CoNi4Si10 (space group Immm) / PET-OMat-S (machine-learned potential) / lowest q = 0 optical phonon frequency ν_opt (minus sign if imaginary): 87.00 cm^-1
LuYAl2O6 (space group Imm2), on the lattice of LaYAl2O6 / r2SCAN meta-GGA / lowest q = 0 optical phonon frequency ν_opt (minus sign if imaginary): 54.09 cm^-1 / one-third of the trace of the high-frequency dielectric tensor: 3.915 / static refractive index n(0) averaged over directions: 1.979
Ge3Si3N8 (space group P-6), +1.5% biaxial strain in the (0001) plane, other dimensions held / DFT (PBE) / lowest q = 0 optical phonon frequency ν_opt (minus sign if imaginary): 138.0 cm^-1 / one-third of the trace of the high-frequency dielectric tensor: 4.781 / static refractive index n(0) averaged over directions: 2.187 / double refraction (n_e − n_o): 0.003
In3GaSe2S2 (space group P3m1), (0001) plane strained biaxially by -3% / PET-OMat-S+D3(BJ) (machine-learned potential) / lowest q = 0 optical phonon frequency ν_opt (minus sign if imaginary): 20.10 cm^-1
GeSi3 (space group P-4m2) / PET-OMAD-S (machine-learned potential) / lowest q = 0 optical phonon frequency ν_opt (minus sign if imaginary): 114.1 cm^-1
InGaPAs (space group Pmm2) / r2SCAN meta-GGA / lowest q = 0 optical phonon frequency ν_opt (minus sign if imaginary): 70.01 cm^-1
Pb3S2Se (space group I4/mmm) / DFT (PBEsol) / lowest q = 0 optical phonon frequency ν_opt (minus sign if imaginary): 27.58 cm^-1
BeZnS2 (space group P-6m2) / MACE-MPA-0 (machine-learned potential) / lowest q = 0 optical phonon frequency ν_opt (minus sign if imaginary): -370.6 cm^-1